When P segregant at the coincidence interface between Ir(111) and β-Si$_3$N$_4$(0001) (1 solute per 1.60 nm², 25:3 surface unit cell match, twist angle 30°, Si$_3$N$_4$ strain 3.2% and 3.2%) is calculated with DFT (r2SCAN) (remark: this method missed its lab check; an idealized interface, with no sites tried inside the Si3N4; includes a transfer of charge that parted faces wouldn't have), the Δ(2γ_int) per solute atom in the Rice-Wang model, solute on the Si$_3$N$_4$ fracture surface (negative = embrittling) is 1.06 eV and the solute effect on work of separation, ΔW$_{sep}$ per unit area, solute on the Si$_3$N$_4$ cleavage surface is 0.11 J/m^2.
We ran LAK on r2SCAN geometries on the R3m phase of InGaZnO$_4$ with hafnium impurities occupying 6.25% of the indium lattice sites (7.7×10²⁰ per cm³) (crystal with Ga and Zn in separate layers, periodic array of neutral dopants, at the undoped r2SCAN lattice, site symmetry 3m, no spin-orbit coupling) (remark: not checked against measurements; another form is close in energy, and other methods may prefer it) and found that its centre of the Hf d level in the conduction band measured from the top of the valence band is 5.21 eV, its lower edge of the Hf d level in the conduction band relative to the VBM is 4.89 eV, its E$_{max}$(Hf d level in CB) − E$_v$ is 5.69 eV, its fractional occupancy f of the Hf d resonance in the conduction band is 0.0 % and its Hf contribution to the Hf d-derived level in the conduction band is 42 %.
We ran transition-state theory on optB88-vdW//r2SCAN+rVV10 on chlorotrimethylsilane adsorbed on amorphous SiO2 with 4.1 OH per nm² (1.45 nm² cell, gas at 10 Pa) (remark: not checked against measurements; one patch of a glass that a learned potential made; the slab has a lower form) and found that its log10 of the equilibrium fractional coverage by the intact molecule at 250 °C, ignoring reactions is -2.7.
We ran r2SCAN-D4//ωB97X-D3(BJ) on the gas-phase dissociative ionization e⁻ + TaCl4(NEtMe) → TaCl4⁺ + NEtMe + 2 e⁻ (remark: not checked against measurements) and found that its thermochemical onset at 0 K is 10.17 eV.
When the gas-phase reaction GeMe3(tBu) → GeHMe3 + Me2C=CH2 is calculated with ωB97M(2)//PBE0-D3(BJ) (remark: not checked against measurements), the Δ‡H at 298 K (one step) is 406.7 kJ mol⁻¹.
When an isolated Mo adatom on Ag(100) is calculated with transition-state theory on PBEsol with r2SCAN+rVV10's prefactor (remark: the same calculation in r2SCAN+rVV10 missed its lab check on barriers), the hop frequency per pathway in the easiest direction at 25 °C is 130 s⁻¹, the hop frequency per pathway in the easiest direction at 100 °C is 16000 s⁻¹, the hop frequency per pathway in the easiest direction at 250 °C is 3.6e+06 s⁻¹ and the hop frequency per pathway in the easiest direction at 400 °C is 7.3e+07 s⁻¹.
When a free-standing 1.16 nm thick (100) film of Ir (Fm-3m) (6 atomic layers, with 6.7 F atoms/nm² adsorbed in an ordered layer on the top face, 300 K, current along [001]) is calculated with PBEsol + non-self-consistent spin-orbit coupling on rescaled r2SCAN geometries (remark: not checked against measurements), the ballistic Landauer conductance per unit width at μ − E$_F$ = -0.2 eV is 18.9 G₀/nm, the ballistic Landauer conductance per unit width at μ − E$_F$ = -0.1 eV is 17.9 G₀/nm, the ballistic Landauer conductance per unit width at μ − E$_F$ = +0.1 eV is 17.4 G₀/nm and the ballistic Landauer conductance per unit width at μ − E$_F$ = +0.2 eV is 17.5 G₀/nm.
When interstitial H in a non-crystalline In-Ga-Zn mixed oxide (In:Ga:Zn = 3:2:1 by moles of metal) (N = 174 atoms, sample 2) is calculated with r2SCAN + transition-state theory (remark: a learned potential made the glass; the activation energy is too high, to judge by measurements), the log10 diffusion coefficient (cm²/s) of the defect with charge +1 at T = 100 °C is -15.8, the log10 diffusion coefficient (cm²/s) of the defect with charge +1 at T = 200 °C is -12.8, the log10 diffusion coefficient (cm²/s) of the defect with charge +1 at T = 300 °C is -10.9 and the log10 diffusion coefficient (cm²/s) of the defect with charge +1 at T = 400 °C is -9.6.
When the reaction SiH2Cl* → SiH2* + Cl* (decomposition of an adsorbed fragment; the group's Cl moves to a surface Si atom that is two bonds from its site, and its Si atom bonds to a surface Si atom that is bonded to its site) at neighbouring atoms of two dimers in one row (Si-SiH2Cl and Si-Cl) on otherwise clean Si(001)-2×1 (2.36 nm² cell) is calculated with rev-vdW-DF2//r2SCAN+rVV10 (remark: not checked against measurements; its electronic state is in doubt), the net energy change on reaction, ΔE is -0.61 eV.
When B on C's site in 3C-SiC (F-43m) (charge -1) is calculated with DFT (r2SCAN), the separation between the boron atom and each of its 4 nearest silicon atoms is 1.91 Å and the harmonic boron–silicon stretch constant for the 4 closest silicon atoms is 13.5 eV/Å².
We ran r2SCAN on r2SCAN+rVV10 geometries on the reaction Si-H + CH3OH → Si-OCH3 + H2 of one molecule with one Si-H bond in hydrogenated amorphous silicon carbonitride (SiCN:H) with 39% H (modelled as Si36N22C28H54) (at one 1.5 Å bond picked for a low transition state, with the attacked Si bonded to 2 H, 1 N and 1 C, and the leaving H to 1 Si) (remark: not checked against measurements; the glass is a bond-switching model) and found that its E(pre-reaction complex) − E(empty glass) − E(free molecule) is -0.30 eV.
We ran harmonic transition-state theory on rev-vdW-DF2 on dissociation of adsorbed Ta(CH$_3$)$_3$Cl$_2$ into Ta(CH$_3$)$_3$Cl* and Cl* on Si-terminated TaSi$_2$(10-12) (remark: this method missed its lab check on barriers) and found that its log10 k$_{fwd}$ (s⁻¹) at 200 °C is 10.6, its log10 k$_{fwd}$ (s⁻¹) at 300 °C is 11.0, its log10 k$_{fwd}$ (s⁻¹) at 400 °C is 11.3, its log10(k$_{rev}$/s⁻¹) at 300 °C, per site at unit coverages is 7.4 and its log10 of the reactive sticking probability at 300 °C is -0.5.
When fluorine at a substitutional site in cubic diamond (carbon) (charge +2, spin 1/2, about C3v symmetry, nucleus: C with 4 C at 1.53 to 1.55 Å, 2.53 Å from the atom with the most spin, mean of 3 alike, the lower in isotropic coupling's size of 2 such) is calculated with DD-PBE0 on HSE06 geometries, the isotropic ¹³C hyperfine coupling constant is 9.65 MHz, the b(¹³C) (where A∥ = a + 2b) is 0.79 MHz and the N↑ − N↓ in the atom's Voronoi cell is 0.005 electrons.
When a near-interfacial O-DB (backed by 2 Al, H added) in the amorphous Al$_2$O$_3$/1L-MoS$_2$ stack (at a depth of 2.1 Å in amorphous Al$_2$O$_3$ from interface 2) is calculated with r2SCAN+rVV10 (remark: one site in one model; a lower structure may be missing; not checked against measurements), the binding energy (positive if bound) relative to interstitial H 6.5 Å into the amorphous Al2O3 (Fermi level at the VBM of monolayer MoS2) is 1.45 eV, the binding energy (positive if bound) relative to interstitial H 6.5 Å into the amorphous Al2O3 (Fermi level at mid-gap of monolayer MoS2) is 1.45 eV and the binding energy (positive if bound) relative to interstitial H 6.5 Å into the amorphous Al2O3 (Fermi level at the CBM of monolayer MoS2) is 1.45 eV.
We ran harmonic transition-state theory on optB88-vdW//rev-vdW-DF2 on the reaction cyclo[C(C(C)(CH2))CCHC(CH2)CHCH]* + O* → cyclo[C(C(C)(CH2))CCC(CH2)CHCH]* + OH* on Ru(10-15) (remark: the same calculation in rev-vdW-DF2 missed its lab check on barriers) and found that its log10(k$_{rev}$/s⁻¹) at 300 °C, per site at unit coverages is 2.0.
When the reaction GeH2* → Ge* + H2(g) (elimination from an adsorbed fragment; the group's H leaves with one of its own H atoms) bridging neighbouring atoms of two dimers in one row (Ge and Ge) on otherwise H-covered Si(001)-2×1, with its top layer of Ge (2.36 nm² cell) is calculated with HSE06-D3(BJ)//r2SCAN+rVV10 (remark: not checked against measurements), the net reaction energy to the desorbed, separated products is 0.60 eV, the pre-desorption reaction energy (to adsorbed products) is 0.56 eV and the energy of desorption of the gaseous product is 0.04 eV.